Simulation summary

WSi3O8 [C222]
functional: GGA-PBEsol
remark: doubtful: the cell and its end members may not have kept one structure
formation energy referenced to the I41/amd phases of WO2 and SiO2: 235.8 meV/atom